DFT results

Ge7S2Se3Te2 (Cm), neutral S vacancy (V_S) (site 2 of 2), relative to the pure elements, supercell of 42 atoms by PBEsol => formation energy 1.93 eV
La2Ag3GaAl4 (P-4m2), neutral Al vacancy (site 3 of 3), 30-atom cell, from the pure elements by PBEsol => formation energy 1.58 eV
Ba2Ag4Sn3Bi (P-4m2), neutral Bi-on-Ag antisite (site 2 of 3), 30-atom cell, from the pure elements by r2SCAN+SOC (remark: doubtful: it includes the strain energy of another functional's geometry) => formation energy 0.10 eV
W2MoVSe8 (Pmm2), neutral Se vacancy (site 4 of 4), 24-atom cell, from the pure elements by r2SCAN (remark: doubtful: it includes the strain energy of another functional's geometry) => formation energy 2.24 eV
Ba4ScBi3O12 (Im-3m), neutral O vacancy (V_O) (next to 2 Bi), relative to the pure elements, supercell of 40 atoms by PBEsol => formation energy 1.68 eV
ordered In2.5Ga0.5S4 (I-4), neutral In interstitial (In_i), relative to the pure elements, supercell of 28 atoms by rev-vdW-DF2 (remark: doubtful: it includes the strain energy of another functional's geometry) => formation energy 0.92 eV
Ti3CoAl8 (P2/m), neutral Co-on-Ti antisite (next to 10 Al and 2 Co), 24-atom cell, from the pure elements by LDA (remark: doubtful: it includes the strain energy of another functional's geometry) => formation energy 1.38 eV
Hg2SiTe4 (I-42m), neutral Hg vacancy, 35-atom cell, from the pure elements by r2SCAN+D4 (remark: doubtful: it includes the strain energy of another functional's geometry) => formation energy 1.72 eV
IrPt (P4/nmm), neutral Pt vacancy, 32-atom cell, Pt-rich by r2SCAN+D3(BJ)-ATM+SOC (remark: doubtful: it includes the strain energy of another functional's geometry) => formation energy 1.26 eV
PbBi2SnO6 (R-3), neutral antisite Sn on the Bi sublattice (Sn_Bi), relative to the pure elements, supercell of 40 atoms by HSE06 (remark: doubtful: it includes the strain energy of another functional's geometry) => formation energy 0.17 eV
La2Ir4CuSi3 (P-4m2), neutral O interstitial defect (O_i), relative to the pure elements, supercell of 30 atoms by r2SCAN+D3(BJ) => formation energy -2.25 eV
V3Mo5N8 (P2/m), neutral N vacancy (Vac_N) (site 3 of 4), relative to the pure elements, supercell of 32 atoms by PBEsol => formation energy 2.84 eV
Ba5Sr4 (I4/mmm), neutral Sr-on-Ba antisite (next to 4 Ba and 4 Sr), 27-atom cell, Ba-rich by PBEsol => formation energy -0.02 eV
BaGaAlS4 (P4/nbm), neutral Ga interstitial, 28-atom cell, from the pure elements by r2SCAN+D3(BJ) => formation energy 2.05 eV
IrPt3 (Pm-3m), neutral Ir-on-Pt antisite, 32-atom cell, Ir-rich by PBEsol => formation energy 0.17 eV
LaHfAu2Ga2 (Amm2), neutral antisite Hf on the Ga sublattice (Hf_Ga), relative to the pure elements, supercell of 24 atoms by AM05 (remark: doubtful: it includes the strain energy of another functional's geometry) => formation energy 1.95 eV
ordered Cu3In0.5Ga0.5 (P-6m2), neutral antisite In on the Cu sublattice (In_Cu) (site 2 of 2), relative to the pure elements, supercell of 24 atoms by MACE-MPA-0 (machine-learned potential) => formation energy 0.78 eV
Sc6Ga2O (Fm-3m), neutral antisite Ga on the Sc sublattice (Ga_Sc), relative to the pure elements, supercell of 36 atoms by r2SCAN+D3(BJ) => formation energy 0.43 eV
Zr4IrGa (I422), neutral antisite Zr on the Ir sublattice (Zr_Ir), relative to the pure elements, supercell of 24 atoms by r2SCAN => formation energy 2.72 eV
AsP (P3m1), neutral O interstitial defect (O_i), As-rich limit, 36-atom supercell by SevenNet-l3i5 (machine-learned potential) (remark: doubtful: it includes the strain energy of another functional's geometry) => formation energy -0.11 eV
Ti7TaC4 (R3m), neutral N interstitial, 24-atom cell, from the pure elements by r2SCAN => formation energy -4.26 eV
ordered Sn0.25Si0.75 (Cm), neutral Cu interstitial defect (Cu_i), Sn-rich limit, 40-atom supercell by r2SCAN (remark: doubtful) => formation energy 1.29 eV
ordered Zr0.5Ti0.5GeO4 (Cm), neutral H interstitial defect (H_i), relative to the pure elements, supercell of 36 atoms by r2SCAN => formation energy 0.70 eV
Cs2NaMnH6 (P-3m1), neutral Cs interstitial (Cs_i), relative to the pure elements, supercell of 60 atoms by optB88-vdW (remark: doubtful: it includes the strain energy of another functional's geometry) => formation energy 1.00 eV
Mg3Y3PtCuZn (P3), neutral Mg vacancy, 27-atom cell, from the pure elements by r2SCAN+SOC (remark: doubtful: it includes the strain energy of another functional's geometry) => formation energy 1.67 eV
Zr3Ni4Si2 (P31m), neutral Ni-on-Zr antisite, 27-atom cell, from the pure elements by MACE-MPA-0 (machine-learned potential) => formation energy 2.17 eV
Pb7S5Se2 (R-3m), neutral Se vacancy (V_Se), relative to the pure elements, supercell of 42 atoms by PET-OMAD-S (machine-learned potential) => formation energy 2.11 eV
half-Heusler HfRuSb, neutral Hf vacancy (V_Hf), relative to the pure elements, supercell of 24 atoms by r2SCAN => formation energy 2.76 eV
Ag3Te (C2/m), neutral Te interstitial (Te_i), Te-rich limit, 32-atom supercell by LDA (remark: doubtful: it includes the strain energy of another functional's geometry) => formation energy 0.94 eV
BeCd2Zn5Te8 (R3m), neutral Te vacancy (V_Te) (site 3 of 8), relative to the pure elements, supercell of 48 atoms by r2SCAN+D3(BJ) => formation energy 3.15 eV
CdHg2S2Se (C2), neutral Hg interstitial (Hg_i), relative to the pure elements, supercell of 24 atoms by PET-MAD-S 1.6+D3(BJ) (machine-learned potential) => formation energy 1.81 eV
BeCd3Zn2Te6 (P1), neutral Li interstitial defect (Li_i), relative to the pure elements, supercell of 24 atoms by HSE06 (remark: doubtful: it includes the strain energy of another functional's geometry) => formation energy 1.02 eV